Computed values

| formula | case | method | remark | result |
|---|---|---|---|---|
| oxygen-vacancy–sulfur complex near the amorphous SiO2/amorphous InGaZnO4 interface (model no. 2) | within non-crystalline InGaZnO4, 0.5 Å from interface no. 2 | HSE06 | one site in one model; the defect moves or rebonds away from this site; a lower structure may be missing; not checked against measurements | passivation reaction energy (negative if exothermic) exchanging atoms with orthorhombic S8 (Fermi level at mid-gap of amorphous InGaZnO4) 2.19 eV; passivation reaction energy (negative if exothermic) from H2S, releasing H2, Fermi level at mid-gap of amorphous InGaZnO4 2.61 eV |
| S-decorated O vacancy near the interface of amorphous Al2O3 on amorphous InGaZnO4 | within non-crystalline InGaZnO4, 2.4 Å from interface no. 1 | r²SCAN | one site in one model; a nearby site is lower; a lower state of another sort isn't counted; a lower structure may be missing; includes a wider rearrangement of the stack; not checked against measurements | passivation reaction energy (negative if exothermic) exchanging atoms with orthorhombic S8 (Fermi level at mid-gap of amorphous InGaZnO4) -0.27 eV; passivation reaction energy (negative if exothermic) from H2S, releasing H2, Fermi level at mid-gap of amorphous InGaZnO4 0.02 eV |
| complex of a regular Si–Si bond and added S close to the Si(001)–SiO2 interface (structural model 2) | depth in Si = 1.9 Å, relative to interface 1 | HSE06 | one site in one model; the passivant doesn't stay bonded at the defect; the defect moves or rebonds away from this site; not checked against measurements | passivation reaction energy (negative if exothermic) exchanging atoms with orthorhombic S8 (Fermi level at mid-gap of Si) -0.39 eV; passivation reaction energy (negative if exothermic) from H2S, releasing H2 (Fermi level at mid-gap of Si) 0.04 eV |
| an O vacancy with added S near the interface of amorphous Al2O3 on amorphous InGaZn4O7 | 0.1 Å into the amorphous Al2O3 from interface 1 | HSE06 | one site in one model; a nearby site is lower; a lower state of another sort isn't counted; a lower structure may be missing; the defect moves or rebonds away from this site; its depth differs with its charge; not checked against measurements | passivation reaction energy (negative if exothermic) exchanging atoms with orthorhombic S8 (Fermi level at mid-gap of amorphous InGaZn4O7) 0.52 eV; passivation reaction energy (negative if exothermic) from H2S, releasing H2, Fermi level at mid-gap of amorphous InGaZn4O7 0.94 eV |
| S-decorated O vacancy near the interface of amorphous Al2O3 on amorphous In3GaZn2O8 | within non-crystalline In3GaZn2O8, 0.4 Å from interface no. 1 | HISS | one site in one model; a lower structure may be missing; the passivant doesn't stay bonded at the defect; includes a wider rearrangement of the stack; an unsure charge correction; not checked against measurements | passivation reaction energy (negative if exothermic) exchanging atoms with orthorhombic S8 (Fermi level at mid-gap of amorphous In3GaZn2O8) -1.48 eV; passivation reaction energy (negative if exothermic) from H2S, releasing H2, Fermi level at mid-gap of amorphous In3GaZn2O8 -0.99 eV |